Mg5ZrZn6 (space group Cmmm, no. 65) by r2SCAN meta-GGA => permittivity at 633 nm (ε1) -13, permittivity at 633 nm (ε2) 25
La9In2Ga (space group P4/mmm) by r2SCAN meta-GGA => quadrupole coupling size (Ga) 3.62 MHz, highest NQR line (Ga) 1.81 MHz
Co4Ni5 (space group I4/mmm) by r2SCAN meta-GGA => electrons per atom (filled shells, Co 3d) 7.7, band centre from the Fermi level (filled shells, Co 3d) -3.02 eV, electrons per atom (filled shells, Ni 3d) 8.8, band centre from the Fermi level (filled shells, Ni 3d) -2.38 eV
HfPt5As (space group P4/mmm, no. 123) by r2SCAN meta-GGA => mean Bader charge (Hf) 2.05 e, mean Bader charge (Pt) -0.48 e, mean Bader charge (As) 0.34 e
C7H13Br3OTe (space group P-1, no. 2) by r2SCAN+rVV10 => electrons per atom (filled shells, C 2p) 3.0, band centre from the valence band top (filled shells, C 2p) -4.23 eV, electrons per atom (filled shells, H 1s) 0.7, band centre from the valence band top (filled shells, H 1s) -4.64 eV, electrons per atom (filled shells, O 2p) 4.6, band centre from the valence band top (filled shells, O 2p) -3.88 eV
Ba3InO (space group Pm-3m, no. 221) by r2SCAN+rVV10 => bulk modulus 36 GPa
TaSiSe (space group P4/nmm, no. 129) by r2SCAN+rVV10 => colour CIELAB (L*) 67, colour CIELAB (a*) 4, colour CIELAB (b*) -4, colour CIELAB (C*) 6
Ho3NiGe2 (space group Pnma) by r2SCAN meta-GGA => electrons per atom (filled shells, Ge 4p) 3.3, band centre from the Fermi level (filled shells, Ge 4p) -2.40 eV
CuC10N2H6Br6 (space group P-1, no. 2) by r2SCAN+rVV10 => nearest neighbours (C–H) 1.08 Å, nearest neighbours (C–N) 1.33 Å, nearest neighbours (C–C) 1.38 Å, nearest neighbours (C–Br) 1.88 Å, nearest neighbours (Cu–N) 1.95 Å, nearest neighbours (Cu–Br) 2.45 Å
Cs2UCl2F4 (space group C2/m, no. 12) by r2SCAN+U => energy of formation -3.18 eV per atom
C18H14N2O5 (space group Cmc2_1, no. 36) by HSE06 hybrid DFT => theoretical least direct gap 3.48 eV, theoretical band gap with spin-orbit coupling 3.48 eV
MnIr3 (space group Pm-3m) by r2SCAN meta-GGA => largest spin moment within a sphere 3.41 μB
Ba2ZnSi3 (space group Fmmm, no. 69) by r2SCAN meta-GGA => interband ε2 (0.5 eV) 12, interband ε2 (0.75 eV) 17, interband ε2 (1 eV) 14, interband ε2 (1.25 eV) 14, interband ε2 (1.5 eV) 8.4, interband ε2 (2 eV) 7.7
LaGaOS2 (space group Pbcm, no. 57) by r2SCAN meta-GGA => bulk modulus 85 GPa
Y8AgIn3 (space group P6_3mc, no. 186) by r2SCAN meta-GGA => electrons per atom (filled shells, Y 4d) 2.0, band centre from the Fermi level (filled shells, Y 4d) -1.50 eV, electrons per atom (filled shells, Ag 4d) 9.7, band centre from the Fermi level (filled shells, Ag 4d) -5.34 eV, electrons per atom (filled shells, In 5s) 1.2, band centre from the Fermi level (filled shells, In 5s) -5.85 eV
Sc8FeCo2 (space group C2/m, no. 12) by r2SCAN meta-GGA => states at the Fermi level per eV per atom of its element (Sc 3d) 0.95, states at the Fermi level per eV per atom of its element (Fe 3d) 0.44, states at the Fermi level per eV per atom of its element (Co 3d) 0.75
NiRu2Al3 (space group P4/mmm, no. 123) by r2SCAN meta-GGA => states at the Fermi level 0.51 per eV per atom
BaMgAlGe2 (space group I-4m2, no. 119) by r2SCAN meta-GGA => field gradient Vzz (Ge) -12.4 ×10²¹ V/m², field gradient's asymmetry (Ge) 0.79, quadrupole coupling size (Ge) 58.9 MHz, highest NQR line (Ge) 9.31 MHz
TiNb3(PO4)6 (space group P1) by r2SCAN+U => electrons per atom (filled shells, O 2p) 4.9, band centre from the valence band top (filled shells, O 2p) -5.90 eV
WMo3Te6Se2 (space group P-6m2, no. 187) by r2SCAN+rVV10 => nearest neighbours (W–Se) 2.57 Å, nearest neighbours (Mo–Te) 2.71 Å
Rb2MgV3F12 (space group C2/m, no. 12) by r2SCAN+U => field gradient Vzz (Rb) 0.75 ×10²¹ V/m², field gradient's asymmetry (Rb) 0.22, quadrupole coupling size (Rb) 2.43 MHz, highest NQR line (Rb) 1.22 MHz, field gradient Vzz (Mg) 0.59 ×10²¹ V/m², field gradient's asymmetry (Mg) 0.59
Y2Rh3ZnSi4 (space group P-4m2, no. 115) by r2SCAN meta-GGA => electrons per atom (filled shells, Si 3p) 2.9, band centre from the Fermi level (filled shells, Si 3p) -3.58 eV
CoPtCu (space group P4/nmm, no. 129) by r2SCAN meta-GGA => quadrupole coupling size (Cu) 0.321 MHz, highest NQR line (Cu) 0.161 MHz
Na3Ag2Cl6 (space group R-3m, no. 166) by r2SCAN+rVV10 => theoretical band gap 0.00 eV